When the etch step (*O)3Si(OH) + HF(g) → (*O)2SiF(OH) + *OH (HF breaking the Si-O back bond) on α-quartz SiO2(10-10) with 7.6 vicinal silanols per nm² (lateral cell size: 1.31 nm²) is calculated with RPBE//r²SCAN+rVV10 (remark: r2SCAN+rVV10 missed its lab check on barriers), the activation barrier (from the adsorbed state) is 2.21 eV and the transition-state energy (relative to the separated reactants) is 1.89 eV.